{"formula": "Mo2O3 (dimolybdenum trioxide)", "sg": "R-3c", "xc": "r²SCAN+U+rVV10", "ρ [g/cm^3]": 6.67, "E_compound − E_competing phases [meV/atom]": -88}
{"formula": "Ti5VN4", "sg": "Pmmm", "xc": "r²SCAN", "ρ [g/cm^3]": 5.22, "E_compound − E_competing phases [meV/atom]": 69, "cohesive energy [eV per atom]": 6.29, "density of states at the Fermi level [per eV per atom]": 0.51}
{"formula": "BaPt5Ge12", "sg": "C2/m", "xc": "r²SCAN", "ρ [g/cm^3]": 9.60, "E_compound − E_competing phases [meV/atom]": 21, "cohesive energy [eV per atom]": 4.67, "density of states at the Fermi level [per eV per atom]": 0.26}
{"formula": "PrHf4N6", "sg": "Cmcm", "xc": "r²SCAN", "ρ [g/cm^3]": 11.06, "E_compound − E_competing phases [meV/atom]": -74, "density of states at the Fermi level [per eV per atom]": 0.09}
{"formula": "pyrite-type magnesium difluoride", "xc": "r²SCAN", "ρ [g/cm^3]": 3.44, "E_compound − E_competing phases [meV/atom]": 57, "cohesive energy [eV per atom]": 4.93, "experimental value": "MgF2 (P42/mnm): cohesive energy 1471 kJ/mol (atomization energy of the solid, per formula unit); MgF2 (sellaite, P42/mnm): density 3.1 g/cm³"}
{"formula": "Mn11Pd21", "sg": "P4/mmm", "xc": "GGA-PBEsol", "ρ [g/cm^3]": 10.41, "E_compound − E_competing phases [meV/atom]": 13, "density of states at the Fermi level [per eV per atom]": 0.56}
{"formula": "Sc3C", "sg": "P-3m1", "xc": "r²SCAN", "ρ [g/cm^3]": 3.10, "cohesive energy [eV per atom]": 5.33, "density of states at the Fermi level [per eV per atom]": 0.578}
{"formula": "Al32AsN31", "sg": "P-43m", "xc": "r²SCAN", "ρ [g/cm^3]": 3.32, "E_compound − E_competing phases [meV/atom]": 79, "cohesive energy [eV per atom]": 5.68}
{"formula": "Na2Y2(PO4)2(SO4)", "sg": "Cc", "xc": "r²SCAN", "ρ [g/cm^3]": 3.06, "E_compound − E_competing phases [meV/atom]": 77, "cohesive energy [eV per atom]": 5.59}
{"formula": "Zr5NiGe3", "sg": "P63/mcm", "xc": "r²SCAN", "ρ [g/cm^3]": 7.28, "E_compound − E_competing phases [meV/atom]": 75, "cohesive energy [eV per atom]": 5.73, "density of states at the Fermi level [per eV per atom]": 0.69}
{"formula": "Ti5B6", "sg": "Cmmm", "xc": "r²SCAN", "ρ [g/cm^3]": 4.59, "E_compound − E_competing phases [meV/atom]": 3, "cohesive energy [eV per atom]": 6.46, "density of states at the Fermi level [per eV per atom]": 0.36}
{"formula": "Ba4InSbO8", "sg": "Cmmm", "xc": "GGA-PBEsol", "ρ [g/cm^3]": 6.64, "E_compound − E_competing phases [meV/atom]": -60}
{"formula": "calcite-type GaBO3", "sg": "R-3c", "xc": "r²SCAN", "ρ [g/cm^3]": 4.98, "E_compound − E_competing phases [meV/atom]": -28, "cohesive energy [eV per atom]": 5.85}
{"formula": "Cs24Pr7YO24", "sg": "Cm", "xc": "r²SCAN0", "ρ [g/cm^3]": 4.90, "E_compound − E_competing phases [meV/atom]": 65}
{"formula": "CoPd15Se32", "sg": "P-1", "xc": "r²SCAN", "ρ [g/cm^3]": 6.91}
{"formula": "Co2CuGe2", "sg": "Pnma", "xc": "r²SCAN", "ρ [g/cm^3]": 8.47, "E_compound − E_competing phases [meV/atom]": 127, "cohesive energy [eV per atom]": 4.18, "density of states at the Fermi level [per eV per atom]": 0.44}